Simulation summary

B2 ScCd (space group Pm-3m) by GGA-PBEsol -> ΔEf -0.3 eV atom⁻¹
HfGeN₂ (space group P4/mmm) by MACE-MPA-0 (machine-learned potential) -> ΔEf -0.5 eV atom⁻¹
InLiS (space group P4/mmm) by MACE-MPA-0 (machine-learned potential) -> ΔEf -0.5 eV atom⁻¹
In₄Ga₂P₃Sb₃ (space group P3m1) by r2SCAN+rVV10 (remark: doubtful: it includes the strain energy of another functional's geometry) -> ΔEf -0.2 eV atom⁻¹
Ag₃Bi₂SbTe₆ (space group P3̄m1) by r²SCAN -> ΔEf -0.2 eV atom⁻¹
GaAlAsSb (space group P3m1) by GGA-PBE -> ΔEf -0.3 eV atom⁻¹
MgCuAsBr (space group P4/mmm) by PET-OMat-S (machine-learned potential) -> ΔEf -0.3 eV atom⁻¹
CoNi₃Si₄ (space group Pm) by GGA-PBEsol (remark: doubtful: it includes the strain energy of another functional's geometry) -> ΔEf -0.6 eV atom⁻¹
IrPdSi₂ (space group Pmc2₁) by PET-OMat-S (machine-learned potential) -> ΔEf -0.6 eV atom⁻¹
GeBiSbTe₄ (space group C2/m) by r²SCAN (remark: doubtful: it includes the strain energy of another functional's geometry) -> ΔEf 0.0 eV atom⁻¹
InGa2AlAs4 (space group Cm) by LDA (remark: doubtful: it includes the strain energy of another functional's geometry) -> ΔEf -0.3 eV atom⁻¹
ZrSSe (space group P-6m2) by PBE+D3(BJ) -> ΔEf -1.3 eV atom⁻¹
In₂GaAs₃ (space group Imm2) by PET-OMAD-S+D3(BJ) (machine-learned potential) -> ΔEf -0.2 eV atom⁻¹
K₄ZnPAs (space group R3m) by r²SCAN -> ΔEf -0.6 eV atom⁻¹
NbWTe₄ (space group P6̄m2) by vdW-DF-cx (remark: doubtful: it includes the strain energy of another functional's geometry) -> ΔEf -0.2 eV atom⁻¹
VSn₂S₆ (space group P3̄m1) by r2SCAN+D3(BJ) (remark: doubtful: it includes the strain energy of another functional's geometry) -> ΔEf -0.7 eV atom⁻¹
Li₃Bi₂PS₆ (space group P3̄m1) by GGA-PBE -> ΔEf -0.6 eV atom⁻¹
ZnNb₂Se₆ (space group P4₂/mnm) by PET-OMat-S (machine-learned potential) -> ΔEf -0.5 eV atom⁻¹
TiRuCN (space group R3m) by LDA -> ΔEf -0.7 eV atom⁻¹
W₂Si₃Ge (space group Amm2) by PET-OMAD-S (machine-learned potential) -> ΔEf -0.3 eV atom⁻¹
ZrWSi4 (space group Amm2) by PET-OMat-S (machine-learned potential) -> ΔEf -0.3 eV atom⁻¹
Mn₂SeTe (space group P3m1) by GGA-PBE (remark: not the ground state) -> ΔEf -0.2 eV atom⁻¹
TaWSSe₃ (space group P3m1) by PBE+D3(BJ) -> ΔEf -0.8 eV atom⁻¹
PbTi₂SnO₆ (space group P4mm) by MACE-MPA-0 (machine-learned potential) (remark: doubtful: it relaxed to a cell whose proportions differ from the given one's by over 8%) -> ΔEf -2.5 eV atom⁻¹